First-principles data

With HISS, we obtain for the carbon interstitial (C_i) in monoclinic HfO2 (space group P21/c) (total spin moment of 0 μB in the +4 charge state and 1 μB in the +3 charge state, with a metastable structure in the +4 charge state) (remark: one charge is never the lowest (negative U)) a mass-weighted displacement ΔQ between the charge states (+4/+3) of 3.17 amu^½ Å and a largest displacement of an atom between the charge states (+4/+3) of 0.39 Å.

With DD-r²SCAN, we obtain for iridium on the silicon site (IrSi) in beta-Si3N4 (space group P63/m) (total magnetization (μB): 0 for q = +1, 1 for q = 0) a mass-weighted displacement ΔQ between the charge states (+1/0) of 1.82 amu^½ Å and a largest displacement of an atom between the charge states (+1/0) of 0.13 Å.

With HSE06, we obtain for interstitial Li in alpha-quartz SiO2 (space group P3221) (net spin 1 μB at charge 0 and 0 μB at charge -1) (remark: one charge is never the lowest (negative U)) a mass-weighted displacement ΔQ between the charge states (0/-1) of 11.49 amu^½ Å and a largest displacement of an atom between the charge states (0/-1) of 1.48 Å.

With HSE06, we obtain for rhodium on the gallium site (RhGa) in monoclinic InGaZnO4 (space group P2/m) (cation-ordered structure, total magnetic moment 1 μB for q = +1 and 2 μB for q = 0) a mass-weighted displacement ΔQ between the charge states (+1/0) of 2.74 amu^½ Å and a largest displacement of an atom between the charge states (+1/0) of 0.27 Å.

With r2SCAN, we obtain for Y on Al's site next to a vacancy of Al in wurtzite AlN (space group P63mc) (net spin 2 μB at charge -1 and 1 μB at charge -2, in a metastable form at charge -2) a mass-weighted displacement ΔQ between the charge states (-1/-2) of 1.18 amu^½ Å and a largest displacement of an atom between the charge states (-1/-2) of 0.18 Å.

Calculations on Os on Al's site in α-Al2O3 (space group R-3c) (net spin 2 μB at charge +3 and 3 μB at charge +2) with HISS yield a mass-weighted displacement ΔQ between the charge states (+3/+2) of 1.16 amu^½ Å and a largest displacement of an atom between the charge states (+3/+2) of 0.13 Å.

Calculations on the vacancy-vacancy pair (VO–VO) in β-Ga2O3 (at O sites with 3 Ga neighbors (average 1.91 Å) and 3 Ga neighbors (average 1.87 Å), spin moment 1 μB in the +1 charge state and 0 μB in the 0 charge state, with the 0 charge state in a metastable structure) with DD-r²SCAN (remark: one charge is never the lowest (negative U)) yield a mass-weighted displacement ΔQ between the charge states (+1/0) of 6.36 amu^½ Å and a largest displacement of an atom between the charge states (+1/0) of 0.69 Å.

With HSE06, we obtain for mercury on the silicon site (HgSi) in 4H-SiC (space group P63mc) (Si(h) site, total magnetization 2 μ_B (q = 0) and 1 μ_B (q = -1)) a mass-weighted displacement ΔQ between the charge states (0/-1) of 1.17 amu^½ Å and a largest displacement of an atom between the charge states (0/-1) of 0.07 Å.